When Hf4Zr4SiCN6 [P2/m] is calculated with MACE-MPA-0 (machine-learned potential), the GH is 114.2 GPa, the Hill-averaged Young's modulus is 293.0 GPa, the max. Γ phonon freq. (computed cell) is 509.3 cm⁻¹, the Hill-averaged Poisson ratio is 0.282, the longitudinal acoustic velocity (polycrystalline average) is 6.223 km s⁻¹ and the polycrystalline shear wave velocity is 3.426 km s⁻¹.

When VGe2Sb [R3m] is calculated with PET-OMAD-S (machine-learned potential), the GH is 25.19 GPa, the Hill-averaged Young's modulus is 68.20 GPa, the C11 is 110.2 GPa, the C12 is 52.37 GPa, the C13 is 68.19 GPa and the C33 is 102.9 GPa.

We ran MACE-MPA-0 (machine-learned potential) on SnCSi6 [Pm] and found that its GH is 40.70 GPa, its Hill-averaged Young's modulus is 103.4 GPa, its max. Γ phonon freq. (computed cell) is 584.7 cm⁻¹, its Hill-averaged Poisson ratio is 0.271, its HV (empirical estimate) is 6.146 GPa and its longitudinal acoustic velocity (polycrystalline average) is 6.360 km s⁻¹.

When Au [Fm-3m] is calculated with PET-OMat-S (machine-learned potential), the GH is 2.76 GPa, the Hill-averaged Young's modulus is 8.22 GPa, the C11 is 132.7 GPa, the C12 is 130.8 GPa and the C44 is 5.35 GPa. When it is measured, the shear modulus is 28 GPa (fcc, polycrystal), the Young's modulus is 81 GPa (fcc), the C11 is 186 GPa (fcc, single crystal, 298 K), the C12 is 163 GPa (fcc, 298 K) and the C44 is 42.4 GPa (fcc, single crystal, 300 K).